Computed values

the (10-10) Na3Ba3AsSb2 surface (P-62m, No. 189) (d_slab = 21.6 Å) was studied in optB86b-vdW, where its calculated Eg^dir equals 0.447 eV.